formula & space group & functional & energy of formation [eV/atom] & experimental value \\
\hline
Mg-Hf-Re-Rh compound MgHf$_{3}$ReRh$_{3}$ & R3m, no. 160 & DFT-PBE & -0.71 & - \\
Mg2ScRuO6 & C2 & DFT (r2SCAN) & -2.51 & - \\
Ni$_{2}$O$_{3}$ (nickel oxide) & R-3c, no. 167 & r2SCAN+U & -0.61 & Ni2O3 (phase not stated): formation enthalpy = -489.5 kJ/mol \\
Mn3Fe3BP2 & P-62m & DFT-PBE & -0.46 & - \\
RbTbS2 & R-3m & r2SCAN+rVV10 & -2.18 & - \\
BaCo$_{2}$O$_{4}$ (barium cobalt oxide) & Pmmn, no. 59 & r2SCAN+U & -1.77 & - \\
UPt$_{2}$Si$_{2}$ (uranium platinum silicide) & P4/nmm, no. 129 & DFT-PBE & -0.78 & - \\
La$_{2}$MnTcO$_{6}$ (lanthanum manganese technetium oxide) & P2$_{1}$/c, no. 14 & r2SCAN+U & -2.93 & - \\
CaMgP$_{2}$Se$_{6}$ & R3, no. 146 & HSE06+D3 & -0.87 & - \\
Cs$_{2}$FeF$_{6}$ (cesium iron fluoride) & I4/mmm, no. 139 & DFT-PBE & -2.48 & - \\
ordered Na$_{0.5}$Li$_{0.5}$BF$_{4}$ & C2/m, no. 12 & r2SCAN0 & -3.27 & - \\
Fe-Ni-Sn compound FeNiSn & F-43m, no. 216 & DFT (r2SCAN) & 0.01 & - \\